LC-ωPBE run on a Ga dangling bond (backed by two As and one O) near the interface of Al2O3 on cation-terminated In0.5Ga0.5As(001), 0.5 Å into the In0.5Ga0.5As from interface 2, the lower cation-terminated (001) face of In0.5Ga0.5As against Al2O3, total charge 0, reaction: Ga• + H2S → Ga-SH + H (remark: one path at one site in one model; the dangling bond's spin starts on another atom; the released atom ends up bonded, not free; not checked against measurements) finished: energy of the initial state relative to the neutral dangling bond alone and H2S in the gas = -0.15 eV, energy of the transition state relative to the neutral dangling bond alone and H2S in the gas = 0.83 eV, energy of the final state relative to the neutral dangling bond alone and H2S in the gas = 0.72 eV